1. Ga2InLuO6 [No. 146], +1.6% biaxial strain in (0001), no Poisson relaxation: PET-MAD-S 1.6 (machine-learned potential) ΔE vs. the undeformed cell 8.427 meV atom⁻¹, average in-plane stress (tensile positive) 7.198 GPa
2. tetragonal barium peroxide [No. 139], +1.6% biaxial strain in (100), no Poisson relaxation: PBE ΔE vs. the undeformed cell 3.968 meV atom⁻¹, average in-plane stress (tensile positive) 2.168 GPa
3. CuPt2FeO4 [C2/m], +3% biaxial strain in the (010) plane, other dimensions held: PET-OMat-S (machine-learned potential) (remark: doubtful: it relaxed to a cell whose proportions differ from the given one's by over 8%) ΔE vs. the undeformed cell 28.16 meV atom⁻¹, average in-plane stress (tensile positive) 12.43 GPa
4. AsPSe2Te, atomically thin sheet, +6% in-plane uniaxial strain perpendicular to the shortest lattice vector: MACE-MPA-0 (machine-learned potential) (remark: doubtful: it relaxed to a cell whose proportions differ from the given one's by over 8%) ΔE vs. the undeformed cell -1.028 meV atom⁻¹, σ_2D (uniaxial, tensile positive) -0.151 N/m
5. Li2CaGeO4 (lithium calcium germanate) [No. 121], (001)-plane biaxial strain: -1.5%: SevenNet-l3i5 (machine-learned potential) ΔE vs. the undeformed cell 2.027 meV atom⁻¹, average in-plane stress (tensile positive) -1.825 GPa
6. Bi3SeTe2 [No. 156], -4.5% strain applied along the [1-100] axis: PET-OMAD-S+D3(BJ) (machine-learned potential) ΔE vs. the undeformed cell 5.583 meV atom⁻¹, uniaxial stress σ (positive in tension) -1.200 GPa
7. Ga2In3P5 [No. 160], +1.5% [11-20] uniaxial strain, lateral dimensions fixed: PBEsol ΔE vs. the undeformed cell 1.930 meV atom⁻¹, uniaxial stress σ (positive in tension) 1.840 GPa
8. Mo2S3Te5W2 [No. 6], -0.75% strain applied along the [100] axis: PET-MAD-S 1.6+D3(BJ) (machine-learned potential) ΔE vs. the undeformed cell 0.508 meV atom⁻¹, uniaxial stress σ (positive in tension) -0.949 GPa
9. WAsBr, sheet, +0.5% biaxial strain in its plane: rev-vdW-DF2 ΔE vs. the undeformed cell 0.670 meV atom⁻¹, mean in-plane 2D stress (positive = tensile) 0.523 N/m
10. Hf3N5Ti2 [No. 166], +1% strain applied along the [0001] axis: PET-OMat-S (machine-learned potential) ΔE vs. the undeformed cell 1.119 meV atom⁻¹, uniaxial stress σ (positive in tension) 3.240 GPa
11. BaO6SrTiZr [No. 216], (001)-plane biaxial strain: +2%: optB88-vdW ΔE vs. the undeformed cell 10.78 meV atom⁻¹, average in-plane stress (tensile positive) 6.358 GPa
12. SnSi3C2Ge2 [Cm], +1% uniaxial strain along [100]: PET-OMat-S (machine-learned potential) ΔE vs. the undeformed cell 1.009 meV atom⁻¹, uniaxial stress σ (positive in tension) 1.949 GPa
13. Mo3Si2Zr3 [No. 155], (0001)-plane biaxial strain: -2%: PET-OMAD-S (machine-learned potential) ΔE vs. the undeformed cell 12.53 meV atom⁻¹, average in-plane stress (tensile positive) -6.223 GPa
14. Co4GeSi3 [R3], -2% uniaxial strain along [1-100]: PBE ΔE vs. the undeformed cell 4.105 meV atom⁻¹, uniaxial stress σ (positive in tension) -5.779 GPa
15. Na3CuO3 [P42/mnm], +1.5% biaxial strain in the (110) plane, other dimensions held: PBEsol ΔE vs. the undeformed cell 2.202 meV atom⁻¹, average in-plane stress (tensile positive) 1.982 GPa
16. Co2Rh [No. 187], +1% strain applied along the [0001] axis: PBE (remark: doubtful) ΔE vs. the undeformed cell 1.175 meV atom⁻¹
17. AgBiO2 [No. 12], +1.2% strain applied along the [001] axis: PBEsol ΔE vs. the undeformed cell 0.359 meV atom⁻¹, uniaxial stress σ (positive in tension) 0.684 GPa
18. Si3Sn [No. 115], +3.6% shear, axes [100] and [001]: optB88-vdW ΔE vs. the undeformed cell 5.620 meV atom⁻¹, shear stress 2.083 GPa
19. N4Sc3Ti [No. 221], +2% strain applied along the [111] axis: r2SCAN ΔE vs. the undeformed cell 5.905 meV atom⁻¹, uniaxial stress σ (positive in tension) 8.777 GPa
20. Ge4Pb2SiSn [No. 38], (010)-plane biaxial strain: +1.5%: LDA ΔE vs. the undeformed cell 4.252 meV atom⁻¹, average in-plane stress (tensile positive) 1.685 GPa
21. P2TaV [No. 5], (001)-plane biaxial strain: +0.5%: r2SCAN ΔE vs. the undeformed cell 0.940 meV atom⁻¹, average in-plane stress (tensile positive) 2.162 GPa
22. tetragonal BaTiO3 [P4mm], +0.5% biaxial strain in the (100) plane: r²SCAN+SOC ΔE vs. the undeformed cell 0.445 meV atom⁻¹, average in-plane stress (tensile positive) 1.087 GPa
23. GaSSeTl [No. 187], +1% strain applied along the [1-100] axis: PET-OMAD-S+D3(BJ) (machine-learned potential) ΔE vs. the undeformed cell 0.545 meV atom⁻¹, uniaxial stress σ (positive in tension) 0.705 GPa
24. MoS2Se2W [No. 187], (0001)-plane biaxial strain: +1.2%: GFN1-xTB (tight binding) (remark: doubtful: it relaxed to a cell whose proportions differ from the given one's by over 8%) ΔE vs. the undeformed cell 3.087 meV atom⁻¹, average in-plane stress (tensile positive) 2.240 GPa
25. InGaAl2O6 [R3], +3% uniaxial strain along [11-20], other dimensions held: SevenNet-0+D3(BJ) (machine-learned potential) ΔE vs. the undeformed cell 9.552 meV atom⁻¹, uniaxial stress σ (positive in tension) 10.14 GPa
26. Ge4S2SeTe [No. 8], +3% [001] uniaxial strain, lateral dimensions fixed: PBEsol ΔE vs. the undeformed cell 5.115 meV atom⁻¹, uniaxial stress σ (positive in tension) 2.516 GPa
27. Ti2TaNb2N5 [C2/m], +1% biaxial strain in the (010) plane: SevenNet-l3i5 (machine-learned potential) ΔE vs. the undeformed cell 2.517 meV atom⁻¹, average in-plane stress (tensile positive) 3.928 GPa
28. BGaP2 [No. 160], +1.6% biaxial strain in (0001), no Poisson relaxation: PET-OMat-S (machine-learned potential) ΔE vs. the undeformed cell 5.893 meV atom⁻¹, average in-plane stress (tensile positive) 3.587 GPa
29. GePd2Si [No. 4], -1% strain applied along the [010] axis: PET-MAD-S 1.6 (machine-learned potential) ΔE vs. the undeformed cell 0.601 meV atom⁻¹, uniaxial stress σ (positive in tension) -1.110 GPa
30. Al2Ga3InP6 [No. 6], +1.5% [010] uniaxial strain, lateral dimensions fixed: PBE ΔE vs. the undeformed cell 2.059 meV atom⁻¹, uniaxial stress σ (positive in tension) 2.069 GPa
31. cubic CsHgCl3 [Pm-3m], +1.5% uniaxial strain along [110], other dimensions held: PBE ΔE vs. the undeformed cell 0.821 meV atom⁻¹, uniaxial stress σ (positive in tension) 0.571 GPa
32. rutile titanium dioxide, +1.5% biaxial strain in (100), no Poisson relaxation: PBE ΔE vs. the undeformed cell 7.473 meV atom⁻¹, average in-plane stress (tensile positive) 7.271 GPa